DFT results

Mg<sub>2</sub>LaTaO<sub>6</sub> (space group R3, No. 146) by MACE-MPA-0 (machine-learned potential) => B<sub>0</sub> 117 GPa
Nb<sub>8</sub>CuNi<sub>3</sub> (space group C2/m, No. 12) by r2SCAN => B<sub>0</sub> 186 GPa
CdHg<sub>2</sub>SSe<sub>2</sub> (space group Imm2, No. 44) by MACE-MPA-0 (machine-learned potential) => B<sub>0</sub> 41 GPa
Cr<sub>2</sub>NiAg (space group P4/mmm, No. 123) by LDA => B<sub>0</sub> 193 GPa
CaPd4In2Sn (space group R-3m) by PET-OMat-S (machine-learned potential) => B<sub>0</sub> 89 GPa
In3Ga4Sb4As3 (space group R3m) by SevenNet-l3i5 (machine-learned potential) => B<sub>0</sub> 39 GPa
MoMnGe (space group P-62m, No. 189) by PET-OMat-S (machine-learned potential) (remark: doubtful: it relaxed to a cell whose proportions differ from the given one's by over 8%) => B<sub>0</sub> 97 GPa
Eu<sub>3</sub>Zn<sub>6</sub>Al<sub>3</sub>SiGe<sub>2</sub> (space group C2, No. 5) by PET-OMat-S (machine-learned potential) => B<sub>0</sub> 62 GPa
LaPtGe2Si (space group I4mm) by PBEsol => B<sub>0</sub> 114 GPa
TaPtS<sub>4</sub> (space group P2/m, No. 10) by rVV10 => B<sub>0</sub> 42 GPa
Ag3Al5 (space group Cm) by EAM (force field) => B<sub>0</sub> 99 GPa
Ni<sub>2</sub>CuSe<sub>6</sub> (space group C2/m, No. 12) by r2SCAN (remark: doubtful: it relaxed to a cell whose proportions differ from the given one's by over 8%) => B<sub>0</sub> 48 GPa
B<sub>2</sub>Al<sub>4</sub>As<sub>5</sub>P (space group P3m1, No. 156) by SevenNet-l3i5 (machine-learned potential) => B<sub>0</sub> 76 GPa
LaIn2BiTe4 (space group P2/m) by r2SCAN => B<sub>0</sub> 29 GPa
MgCd<sub>2</sub>Hg<sub>2</sub>Se<sub>5</sub> (space group I-4m2, No. 119) by PET-OMAD-S (machine-learned potential) => B<sub>0</sub> 49 GPa
Rb<sub>2</sub>TiClBr<sub>5</sub> (space group I4mm, No. 107) by PBEsol => B<sub>0</sub> 13 GPa
Zn<sub>2</sub>HgP<sub>6</sub>F<sub>6</sub> (space group C2/m, No. 12) by r²SCAN+rVV10 => B<sub>0</sub> 48 GPa
Na<sub>2</sub>AlF<sub>5</sub> (space group Immm, No. 71), on the lattice of Ag2AlF5 by PET-MAD-S 1.6 (machine-learned potential) => B<sub>0</sub> 38 GPa
PdAg<sub>4</sub>Zn<sub>4</sub> (space group I4/mmm, No. 139) by r2SCAN => B<sub>0</sub> 113 GPa
ScPbIO<sub>6</sub> (space group P312, No. 149) by r2SCAN => B<sub>0</sub> 96 GPa
Rh2CoPb (space group I4/mmm) by SevenNet-l3i5 (machine-learned potential) => B<sub>0</sub> 159 GPa
CI<sub>2</sub>OS (space group P2<sub>1</sub>/c, No. 14) by r²SCAN+D3(BJ) => B<sub>0</sub> 7 GPa
Al<sub>5</sub>N<sub>3</sub>PAs (space group R3m, No. 160) by PET-MAD-S 1.6 (machine-learned potential) => B<sub>0</sub> 130 GPa
MnCo2Pt9 (space group P4/mmm) by PBEsol => B<sub>0</sub> 259 GPa